DFT results

According to LDA+SOC, HfZrTiMnAl3 in P3m1 (remark: doubtful: it includes the strain energy of another functional's geometry) has a ΔH_mix relative to Hf₂TiMnAl₃ (P6mm) and Zr₂TiMnAl₃ (P6mm) of 0.530 meV/atom.